Computed values

## parallel-stacked 6-layer MoSe2 with an AbA BcB AbA BcB AbA BcB sequence, bottom-up stacking notation, uppercase anions
rev-vdW-DF2 results
remark: not checked against measurements
interlayer spacing between layers 1 and 2 from the bottom (nearest atomic planes): 3.152 Å
interlayer spacing between layers 2 and 3 from the bottom (nearest atomic planes): 3.154 Å
interlayer spacing between layers 3 and 4 from the bottom (nearest atomic planes): 3.155 Å
interlayer spacing between layers 4 and 5 from the bottom (nearest atomic planes): 3.154 Å
interlayer spacing between layers 5 and 6 from the bottom (nearest atomic planes): 3.154 Å

## 4-layer MoS2 slab with the stacking sequence AbA CaC BcB CbC, bottom-up stacking notation, uppercase anions
optB86b-vdW results
remark: not checked against measurements
interlayer spacing between layers 1 and 2 from the bottom (nearest atomic planes): 3.037 Å
interlayer spacing between layers 2 and 3 from the bottom (nearest atomic planes): 3.036 Å
interlayer spacing between layers 3 and 4 from the bottom (nearest atomic planes): 3.059 Å